Calculated properties

* YScAl4 [Pmma]: PBEsol atomic volume 18.8 A^3/atom
* Ba2AuO2I [R-3m]: LAK (remark: doubtful: it includes the strain energy of another functional's geometry) E_form -2.23 eV per atom
* TiIrGe [P-62m]: LAK mean density of states in a window of roughly ±0.2 eV centred on EF 0.611 states/eV per atom
* Cd7S5SeTe [R3m], at 3 GPa: r2SCAN lattice parameter a 3.890 Å, unit-cell edge length c 67.28 Å, mass density 6.520 g/cc, nearest-neighbor distance averaged over all atoms 2.731 Å, smallest first-neighbour distance of cadmium 2.699 Å, maximum first-shell Cd–neighbour separation r_max 2.957 Å